Ag5Pt [P4/mmm, tetragonal] / r2SCAN / density of states within about 0.2 eV of the Fermi level: 0.311 states/eV per atom
Y4PtSe2S [P2/m], La substituting for Y (next to 2 Pt, 1 S and 3 Se), 1 in 16 / PBEsol / density of states within about 0.4 eV of the Fermi level: 0.533 states/eV per atom
BaCuScSe3 [P21/m, monoclinic] / LAK (remark: doubtful: it includes the strain energy of another functional's geometry) / formation energy: -1.64 eV/atom
2H-NbS2 [P63/mmc], I substituting for S, 1 in 16 / HSE12s (remark: doubtful: the cells may differ in a second way, such as a distortion that only some of them made, so their differences needn't come from the stated change) / density of states within about 0.4 eV of the Fermi level: 0.427 states/eV per atom
MoNTa [P4/nmm, tetragonal], Ag incorporated on the Ta sublattice (Ag_Ta), substitution level 1/8 / HSE06 / density of states within about 0.4 eV of the Fermi level: 0.223 states/eV per atom
orthorhombic FeLaO3 [Pnma, orthorhombic], Ba incorporated on the La sublattice (Ba_La), substitution level 1/8 / HSE06 / density of states within about 0.4 eV of the Fermi level: 0.081 states/eV per atom / spin polarisation near the Fermi level: 100 % / net spin moment of the cell: 39 μB / largest spin moment on one atom: 4.126 μB
AgAsGeO5 [C2/c, monoclinic], neutral vacant As site (Va_As), 32-atom host supercell / HSE06 / calculated gap between filled and empty levels: 1.244 eV / net spin moment of the cell: 3 μB / largest spin moment on one atom: 0.543 μB
Ge3Si11 [Cm] / HSE06 / calculated widest gap near the Fermi level: 1.127 eV / calculated gap between filled and empty levels: 1.127 eV
Sc6Si2Te3Se [P-1], neutral Te-on-Sc antisite (next to 1 Se, 2 Si and 3 Te), 36-atom cell / r2SCAN / density of states within about 0.4 eV of the Fermi level: 0.351 states/eV per atom
Te8Ti3V [R-3m, rhombohedral], sheet, 1-layer / PET-OMat-S (machine-learned potential) (remark: doubtful: it includes the strain energy of another functional's geometry) / formation energy: -0.61 eV/atom
S2Sb, Te incorporated on the S sublattice (Te_S) (next to 1 Sb) in a sheet, substitution level 1/20 / MACE-MPA-0 (machine-learned potential) / substitution energy: 0.33 eV
Ca2Pd6Sb [C2/m], (110) surface, 9.7 Å film / PET-MAD-S 1.6 (machine-learned potential) / surface energy: 1.24 J/m2
BiFeO3 [R-3, rhombohedral] / PBEsol+DMFT / largest lasting moment of a d shell in the paramagnet: 4.672 μB / largest instantaneous moment of a d shell: 4.704 μB
Br6InRb2Sc [R-3, rhombohedral], neutral In interstitial (In_i), 30-atom host supercell / WC / net spin moment of the cell: 1.001 μB / largest spin moment on one atom: 0.111 μB
TaSn3S6Se2 [Pm], sheet, 2 layers / LDA (remark: doubtful) / work function: 5.58 eV
Cr3N2 [R-3c, rhombohedral] / PBEsol / volume: 8.8 Å³/atom
Ag3Cu(100) [P4/nmm, tetragonal], t_film = 8.5 Å / vdW-DF-C09 (remark: doubtful: it includes the strain energy of another functional's geometry) / surface energy: 1.66 J/m2
CdSeTe5Zn5 [P3m1, trigonal], P incorporated on the Se sublattice (P_Se), substitution level 1/4 / PET-OMat-S (machine-learned potential) / substitution energy: 1.28 eV
Br6GeRbSc(11-20) [P312, trigonal], t_film = 10.5 Å / PBEsol / electron affinity: 3.61 eV
PdTa [P4/nmm, tetragonal] / SG4 / density of states within about 0.4 eV of the Fermi level: 0.588 states/eV per atom
CdBe2HgTe4 [I-42m] / PBEsol / bulk modulus: 50 GPa
CrLiO4Rb [P31c, trigonal], Cl incorporated on the O sublattice (Cl_O) (5-fold site), substitution level 1/24 / r2SCAN / net spin moment of the cell: 1 μB / largest spin moment on one atom: 0.805 μB
CaRhZn [C2/m], Ga substituting for Zn, 1 in 12 / rev-vdW-DF2 (remark: doubtful: it includes the strain energy of another functional's geometry) / substitution energy: -0.43 eV
Al5As2Ga3P6 [Pm, monoclinic], neutral vacant P site (Va_P) (site 1 of 6), 32-site supercell, all Δμ = 0 relative to the elemental phases / PBEsol / formation energy: 3.89 eV